First-principles data

Q: What does r2SCAN+rVV10 give for polar orthorhombic ZrO2 (space group 29) with cation-site In at 12.5% and compensating O vacancies on 3.12% of the O sublattice (stress-free, one quasi-random Zr28In4O62 cell, lowest unconstrained path found for polarization reversal in 32 formula units)?
A: The volume per cation site (at the transition state) is 34.17 Å³ and the calculated band gap (at the transition state) is 4.10 eV.

Task: estimate the r2SCAN+rVV10 result for rock-salt Al0.83Sc0.17N doped with 16.7 at.% Lu (cation basis) (stress-free, one quasi-random Al32Sc8Lu8N48 cell).
Answer: volume per cation site 19.44 Å³

Q: What does r2SCAN+rVV10 give for the antipolar Pbca phase of ZrO2 with Al substituted on 18.8% of the cation sites and 4.69% of the O sites vacant for charge compensation (stress-free, one quasi-random Zr26Al6O61 cell)?
A: The volume per cation site is 32.50 Å³.

Q: What does r2SCAN+rVV10 give for Ba-doped tetragonal (P42/nmc) HfO2 with Ba on 3.12% of cation sites and compensating vacancies on 1.56% of O sites (clamped to the polar phase's (001) plane at +1% biaxial strain, in its own lowest orientation, one quasi-random Hf31BaO63 cell) (remark: the tetragonal cell is distorted, and is tetragonal only on average)?
A: The volume per cation site is 34.08 Å³ and the mean in-plane stress (positive if tensile) is 4.5 GPa.

Task: estimate the r2SCAN+rVV10 result for polar orthorhombic (Pca21) HfO2 with La on 6.25% of the cation sites and Ta on 6.25% of the cation sites (stress-free, one quasi-random Hf28La2Ta2O64 cell, uniform polarization reversal with oxygen crossing the cation planes, through Pbcm).
Answer: volume per cation site (at the transition state) 33.05 Å³ and calculated band gap (at the transition state) 4.12 eV

Task: estimate the r2SCAN+rVV10 result for 6.25 cat.% Sr-doped tetragonal (P42/nmc) HfO2 with charge-compensating vacancies on 3.12% of the oxygen sites and the dopants filling consecutive cation planes perpendicular to the c axis of the polar phase (stress-free, Hf30Sr2O62 cell) (remark: the tetragonal cell is distorted, and is tetragonal only on average).
Answer: volume per cation site 33.48 Å³

Q: What does r2SCAN+rVV10 give for Cr-doped zinc-blende AlN (41.7% of cations replaced) (stress-free, one quasi-random Al28Cr20N48 cell) (remark: an electronic state is unsure)?
A: The volume per cation site is 21.44 Å³ and the net spin moment of the cell (from a start with parallel spins) is 58 μB.

Q: What does r2SCAN+rVV10 give for Ti-substituted Pca2₁ Hf0.5Zr0.5O2, 6.25% of cation sites ((111) film at -1% biaxial strain, one quasi-random Hf15Zr15Ti2O64 cell)?
A: The volume per cation site is 32.80 Å³, the mean polar displacement of the anions from their fluorite sites is 0.294 Å and the mean in-plane stress (positive if tensile) is -4.1 GPa.

Task: estimate the r2SCAN+rVV10 result for Zn/Mo co-doped rocksalt GaN with 12.5% Zn and 4.17% Mo on the cation sites (stress-free, one quasi-random Ga40Zn6Mo2N48 cell).
Answer: volume per cation site 19.06 Å³

Task: estimate the r2SCAN+rVV10 result for tetragonal (P42/nmc) Hf0.5Zr0.5O2 with Sr on 6.25% of the cation sites and compensating vacancies on 3.12% of the O sites (clamped to the polar phase's (111) plane at 0% biaxial strain, in its own lowest orientation, one quasi-random Hf15Zr15Sr2O62 cell) (remark: the tetragonal cell is distorted, and is tetragonal only on average).
Answer: volume per cation site 33.93 Å³ and mean in-plane stress (positive if tensile) 1.3 GPa

Task: estimate the r2SCAN+rVV10 result for Ce-substituted Pca2₁ Hf0.5Zr0.5O2, 6.25% of cation sites ((111) film at -1% biaxial strain, one quasi-random Hf15Zr15Ce2O64 cell, uniform polarization reversal through the tetragonal structure).
Answer: volume per cation site (at the transition state) 33.74 Å³ and calculated band gap (at the transition state) 2.65 eV

Task: estimate the r2SCAN+rVV10 result for ZnO:Mg (33.3 cat%), layered hexagonal structure with the layers fixed flat (clamped to the wurtzite phase's (0001) plane at -3% biaxial strain, one quasi-random Zn32Mg16O48 cell).
Answer: volume per cation site 23.39 Å³, c/a ratio 1.742 and mean in-plane stress (positive if tensile) -13.2 GPa

Q: What does r2SCAN+rVV10 give for Be-doped zinc-blende ZnO (16.7% of cations replaced) (stress-free, one quasi-random Zn40Be8O48 cell)?
A: The volume per cation site is 21.40 Å³.

Task: estimate the r2SCAN+rVV10 result for polar orthorhombic Hf0.5Zr0.5O2 (space group 29) with cation-site Ga at 6.25% and compensating O vacancies on 1.56% of the O sublattice (stress-free, one quasi-random Hf15Zr15Ga2O63 cell, uniform polarization reversal with oxygen crossing the cation planes, through Pbcm).
Answer: volume per cation site (at the transition state) 32.52 Å³ and calculated band gap (at the transition state) 3.82 eV

Q: What does r2SCAN+rVV10 give for polar orthorhombic (Pca21) ZrO2 with Al on 6.25% of the cation sites and compensating vacancies on 1.56% of the O sites, with the dopants filling adjacent cation planes in turn, normal to the polar phase's b axis (stress-free, Zr30Al2O63 cell)?
A: The volume per cation site is 33.80 Å³ and the mean polar displacement of the anions from their fluorite sites is 0.224 Å.

Q: What does r2SCAN+rVV10 give for Dy-doped tetragonal (P42/nmc) ZrO2 with Dy on 12.5% of cation sites and compensating vacancies on 3.12% of O sites (stress-free, one quasi-random Zr28Dy4O62 cell)?
A: The volume per cation site is 33.95 Å³.

Q: What does r2SCAN+rVV10 give for Ge-doped tetragonal Hf0.5Zr0.5O2 (P42/nmc) with 6.25% of the cation sites substituted (clamped to the polar phase's (001) plane at -3% biaxial strain, in its own lowest orientation, one quasi-random Hf15Zr15Ge2O64 cell) (remark: the tetragonal cell is distorted, and is tetragonal only on average)?
A: The volume per cation site is 32.85 Å³ and the mean in-plane stress (positive if tensile) is -8.2 GPa.

Task: estimate the r2SCAN+rVV10 result for ZrO2:Be (3.12 cat%) in the monoclinic P21/c phase with compensating V_O on 1.56% of sites (clamped to the polar phase's (001) plane at 0% biaxial strain, in its own lowest orientation, one quasi-random Zr31BeO63 cell).
Answer: volume per cation site 34.90 Å³ and mean in-plane stress (positive if tensile) 0.4 GPa

Task: estimate the r2SCAN+rVV10 result for wurtzite Al0.75Sc0.25N with Gd on 2.08% of the cation sites (stress-free, one quasi-random Al35Sc12GdN48 cell).
Answer: volume per cation site 22.72 Å³, c/a ratio 1.553 and mean internal parameter u 0.3909

Task: estimate the r2SCAN+rVV10 result for In,Ta-codoped polar orthorhombic ZrO2 (Pca2₁) with 6.25% In and 6.25% Ta on the cation sites (stress-free, one quasi-random Zr28In2Ta2O64 cell).
Answer: volume per cation site 33.80 Å³ and mean polar displacement of the anions from their fluorite sites 0.286 Å

Q: What does r2SCAN+rVV10 give for wurtzite Al0.75Sc0.25N alloyed with Si at 8.33% of the metal sites and C at 8.33% of the non-metal sites (stress-free, one quasi-random Al32Sc12Si4C4N44 cell)?
A: The volume per cation site is 22.40 Å³, the c/a ratio is 1.544 and the mean internal parameter u is 0.3929.

Task: estimate the r2SCAN+rVV10 result for C-substituted Pca2₁ ZrO2, 6.25% of cation sites (stress-free, one quasi-random Zr30C2O64 cell, lowest unconstrained path found for polarization reversal in 32 formula units).
Answer: volume per cation site (at the transition state) 35.10 Å³ and calculated band gap (at the transition state) 3.72 eV

Task: estimate the r2SCAN+rVV10 result for Lu,Ta-codoped polar orthorhombic ZrO2 (Pca2₁) with 12.5% Lu and 12.5% Ta on the cation sites (stress-free, one quasi-random Zr24Lu4Ta4O64 cell, uniform polarization reversal through the tetragonal structure).
Answer: volume per cation site (at the transition state) 34.03 Å³ and calculated band gap (at the transition state) 4.10 eV

Q: What does r2SCAN+rVV10 give for polar orthorhombic (Pca21) ZrO2 with Sr on 3.12% of the cation sites and compensating vacancies on 1.56% of the O sites ((001) film at -3% biaxial strain, one quasi-random Zr31SrO63 cell, uniform polarization reversal through the tetragonal structure)?
A: The volume per cation site (at the transition state) is 32.80 Å³ and the calculated band gap (at the transition state) is 4.11 eV.